compound, case, method, remark, result
the aqueous cleavage of the W-O bond of WO2(OH)-OWO2OH (a cluster model of WO3) by HF2⁻, "3 further explicit waters, etchant at 1 mol/L, an alternative to the lowest path found, a path on which the metal first binds the new group", ωB97M-V/C-PCM//B3LYP-D4, "this method missed its lab check; the metal has fewer neighbors than in many solids, so may react far more easily than its film; the metal may hold too few waters; ωB97M-V's barriers on metals are below measured ones; forms with a further bridge, which can be much lower, were left out", "free energy of activation ΔG_act (25 °C, max. rise from reactants or any prior minimum) 51.5 kJ mol⁻¹"
the aqueous cleavage of the Si-O bond of Si(OSiH3)2(CH3)-OSiH3 (a cluster model of a low-k organosilicate) by HF2⁻ with NH4⁺, "3 further explicit waters, etchant at 1 mol/L, its parts already together, associative path", LC-ωPBE-D3(BJ)/SMD//B3LYP-D4, this method missed its lab check, "free energy of activation ΔG_act (25 °C, max. rise from reactants or any prior minimum) 68.3 kJ mol⁻¹; log10 of the Eyring rate constant per bond (s⁻¹) at 25 °C and 1 M preassociated etchant 0.8"
HF2⁻-mediated Si–Si scission of SiH(GeH3)2-SiH3 (a cluster representing SiGe) in aqueous medium, "associative pathway, second alternative to the lowest one located, 3 additional explicit waters, etchant concentration 1 mol/L", PBE0-D3(BJ)/SMD//B3LYP-D4, this method missed its lab check, "free energy of activation ΔG_act (25 °C, max. rise from reactants or any prior minimum) 130.7 kJ mol⁻¹"
the aqueous cleavage of the Si-O bond of SiH(OH)2-OSiH3 (a cluster model of hydrogen silsesquioxane) by OH⁻, "3 further explicit waters, etchant at 1 mol/L, associative path", PBE0-D3(BJ)/SMD//B3LYP-D4, this method missed its lab check, "free energy of activation ΔG_act (25 °C, max. rise from reactants or any prior minimum) 56.2 kJ mol⁻¹; per-bond log10 TST rate (rate in s⁻¹) for 1 M etchant at T = 25 °C 3.0"
breaking of the Ge-Ge bond by HF in aqueous solution (SiGe modeled as the cluster Ge(SiH3)2(OH)-GeH3), "with 3 extra explicit water molecules and 1 M etchant, via a direct route with no adduct, other than the lowest route identified", ωB97M-V/SMD//B3LYP-D4, this method missed its lab check; ωB97M-V's barriers for Ge and SiGe are far above those from measured etch rates, "free energy of activation ΔG_act (25 °C, max. rise from reactants or any prior minimum) 140.3 kJ mol⁻¹"
Si–Ge bond cleavage in SiH2(OH)-GeH3 (a cluster model of SiGe) by HF2⁻ in aqueous solution, "3 added explicit waters, c(etchant) = 1 mol/L, along the associative path", LC-ωPBE-D3(BJ)/SMD//B3LYP-D4, this method missed its lab check; ωB97M-V's barriers for Ge and SiGe are far above those from measured etch rates, "free energy of activation ΔG_act (25 °C, max. rise from reactants or any prior minimum) 68.6 kJ mol⁻¹; per-bond log10 TST rate (rate in s⁻¹) for 1 M etchant at T = 25 °C 0.8"
Si-H bond breaking by aqueous HF2⁻ etchant on silicon (SiH(SiH3)2-H cluster model), "3 added explicit waters, c(etchant) = 1 mol/L, along the associative path", ωB97M-V/C-PCM//B3LYP-D4, this method missed its lab check, "free energy of activation ΔG_act (25 °C, max. rise from reactants or any prior minimum) 80.8 kJ mol⁻¹; per-bond log10 TST rate (rate in s⁻¹) for 1 M etchant at T = 25 °C -1.4"
HF-assisted hydrolysis of the B-O bond in B(OH)2-OSi(OH)3 (a borosilicate glass cluster model) in aqueous solution, "3 added explicit waters, c(etchant) = 1 mol/L, along the associative path", r2SCAN-D4/SMD//B3LYP-D4, this method missed its lab check, "free energy of activation ΔG_act (25 °C, max. rise from reactants or any prior minimum) 43.6 kJ mol⁻¹; per-bond log10 TST rate (rate in s⁻¹) for 1 M etchant at T = 25 °C 5.1"
the aqueous oxidation of the Si-H bond of Si(SiH3)(PH2)(OH)-H (a cluster model of silicon with phosphorus) by H2O2, "3 further explicit waters, etchant at 1 mol/L, an alternative to the lowest path found, multistep oxidation", DLPNO-CCSD(T)/CBS//B3LYP-D4 plus ωB97M-V/SMD solvation, this method missed its lab check, "free energy of activation ΔG_act (25 °C, max. rise from reactants or any prior minimum) 125.5 kJ mol⁻¹"
"aqueous reaction Si(NH2)F2-NHSiH3 + F⁻ (Si–N cleavage, SiN_x cluster model)", "3 added explicit waters, c(etchant) = 1 mol/L, along the associative path", ωB97M-V/SMD//B3LYP-D4, this method missed its lab check; ωB97M-V's Si-N barriers are far below those from measured etch rates, ΔG‡ at 25 °C (maximum rise in G from the reactants or any prior on- or off-path minimum) 62.0 kJ mol⁻¹; per-bond log10 TST rate (rate in s⁻¹) for 1 M etchant at T = 25 °C 1.9; per-bond log_10(k_TST/L mol⁻¹ s⁻¹) at 25 °C in the dilute limit 3.6
HF attack on cluster-modeled low-k organosilicate (Si(OSiH3)2(OH)-CH3) in water with Si-C bond rupture, "3 added explicit waters, c(etchant) = 1 mol/L, along the associative path", r2SCAN-D4/SMD//B3LYP-D4, this method missed its lab check, "free energy of activation ΔG_act (25 °C, max. rise from reactants or any prior minimum) 153.3 kJ mol⁻¹; per-bond log10 TST rate (rate in s⁻¹) for 1 M etchant at T = 25 °C -14.1"
aqueous etching reaction in which HF acts with H3PO4 to split the Si–N bond of Si(NH2)2F-NHSiH3 (a model cluster for Si3N4), "3 extra explicit H2O, [preassociated etchant] = 1 M, associative mechanism", ωB97M-V/SMD//B3LYP-D4, "this method missed its lab check; probably overstates the barrier, as another protonated group would leave first; ωB97M-V's Si-N barriers are far below those from measured etch rates", "free energy of activation ΔG_act (25 °C, max. rise from reactants or any prior minimum) 38.1 kJ mol⁻¹; log10 of the Eyring rate constant per bond (s⁻¹) at 25 °C and 1 M preassociated etchant 6.1"